| Compound | Space group | Case | observed | Theory | Remark | Result |
|---|---|---|---|---|---|---|
| DyPtBi | F-43m | +1.2% biaxial strain in the (001) plane | - | GGA-PBEsol | - | net magnetic moment 1.61 μB per atom |
| cubic calcium manganite | - | pressurized to 7.5 GPa | CaMnO3 (perovskite, Pnma) at ambient pressure: ordered moment 2.7 μB (for Mn, 97% of Mn as Mn4+) | r²SCAN | - | largest spin moment on one atom 2.619 μB |
| In6Se5S | Cm | - | - | r²SCAN+D3(BJ) | - | lattice constant a 20.38 Å; lattice constant b 3.998 Å; lattice constant c 9.581 Å; density 5.314 g/cm³; mean distance to the nearest neighbour 2.614 Å; β of the conventional cell 116.7 ° |
| ordered Cd0.375Zn0.625S0.625Se0.375 | No. 8 | - | - | GGA-PBE | - | volume 23.5 Å³ per atom |
| perovskite rubidium cobalt fluoride | - | - | bulk modulus 80.13 GPa (perovskite (cubic), 295 K, adiabatic, ultrasonic pulse) | PET-OMat-S (machine-learned potential) | - | bulk modulus 68 GPa |
| BaFe2HfO6 | No. 123 | - | - | LDA | - | density of states within about 0.2 eV of the Fermi level 0.522 states/eV per atom; spin polarisation near the Fermi level -56.80 %; largest spin moment on one atom 1.881 μB |
| HfO7SnSr3 | No. 107 | - | - | GGA-PBEsol | - | lattice constant a 4.083 Å; lattice constant c 20.64 Å; density 6.484 g/cm³; mean distance to the nearest neighbour 2.166 Å; shortest distance from Sr to its first shell of neighbours 2.378 Å; longest distance from Sr to its first shell of neighbours 2.897 Å |
| ordered Ca0.5Sr0.5TiO3 | No. 123 | - | - | AM05 | doubtful: it includes the strain energy of another functional's geometry | formation energy -3.11 eV per atom |